DFT results

Task: estimate the r²SCAN result for Ti4Ag3Au3 intermetallic (space group #65) (remark: doubtful: the cell and its end members may not have kept one structure).
Answer: alloy formation enthalpy from the I4/mmm parent compounds Ti2Au3 and Ti2Ag3 -30.14 meV/atom

Q: What does GGA-PBEsol give for the (0001) surface of Y4RuIr2 (space group R-3m) (15.5 Å film)?
A: The computed bandgap energy is 0.00 eV.

Task: estimate the HSE06 result for Mg2ZrPt9 (space group P4/mmm).
Answer: DOS within ~0.4 eV of E_F 0.555 states/eV per atom

Q: What does r²SCAN give for the (100) facet of GeOZr3 (space group #63) (7.0 Å thick film)?
A: The surface energy γ is 1.92 J/m^2.